I loss from adsorbed CH3CH2I to give C2H5* and I* on Rh(111) after preadsorption of 1.9 C5H5 per nm², supercell area of 1.57 nm² by harmonic transition-state theory on rev-vdW-DF2 (remark: this method missed its lab check on clean surfaces' barriers) → log10 of the forward rate constant in s⁻¹ (200 °C) 9.7, log10 of the forward rate constant in s⁻¹ (300 °C) 10.3, log10 of the forward rate constant in s⁻¹ (400 °C) 10.7, log10 of the backward rate constant in s⁻¹ (300 °C, per site at unit coverages) -1.6
amorphous HfO2 with 6.7 OH per nm², reaction O-H* + O-HfCl3* → (O)2HfCl2* + HCl (later ligand exchange; following O-H* + HfCl4 → O-HfCl3* + HCl; the grafted Hf is bonded to one O and one OH of the surface), 1.19 nm² cell by RPBE//r2SCAN+rVV10 (remark: not checked against measurements; may be largely strain; one patch of a glass that a learned potential made) → reaction energy (to the separated products) 0.96 eV, reaction energy (to the adsorbed products, before desorption) 0.92 eV, desorption energy of the gaseous product 0.04 eV